{"compound": "Ruddlesden-Popper Ba2SnO4", "system": "+1% strain along [001], no Poisson relaxation", "method": "DD-RSH-CAM", "calculated band gap E_g [eV]": 5.52}
{"compound": "Pb2NiF6", "space_group": "P-3", "method": "HSE", "calculated band gap E_g [eV]": 5.47}
{"compound": "MgMoCu2", "space_group": "P4/mmm", "method": "PBEsol+DMFT", "calculated band gap E_g [eV]": 0.00}
{"compound": "TiPdZnAl", "space_group": "F-43m", "method": "AM05", "calculated band gap E_g [eV]": 0.00}
{"compound": "BeHgGeS4", "space_group": "I-4", "system": "keeping the BeHgGeSe4 lattice", "method": "HISS", "calculated band gap E_g [eV]": 2.74}
{"compound": "Nb4C2SiSn", "space_group": "P-6m2", "method": "HSE", "calculated band gap E_g [eV]": 0.00}
{"compound": "SrYRu2Si2", "space_group": "P4mm", "system": "keeping the LaYRu2Si2 lattice", "method": "HSE", "calculated band gap E_g [eV]": 0.00}
{"compound": "AlO", "space_group": "Imm2", "method": "DD-r2SCANH", "calculated band gap E_g [eV]": 3.87}
{"compound": "CuBiS2", "space_group": "Pnma", "system": "at 4.5 GPa", "method": "GGA-PBEsol", "calculated band gap E_g [eV]": 0.40, "expt.": "CuBiS2 (Pnma) at ambient pressure: band gap = 1.65 eV"}
{"compound": "Pb2AlNbO6", "space_group": "Pmm2", "method": "HSE", "calculated band gap E_g [eV]": 2.92}
{"compound": "HAlS2", "space_group": "R3m", "method": "r²SCAN", "calculated band gap E_g [eV]": 3.39}
{"compound": "B2PSb", "space_group": "C2/m", "method": "GGA-PBEsol", "calculated band gap E_g [eV]": 0.00}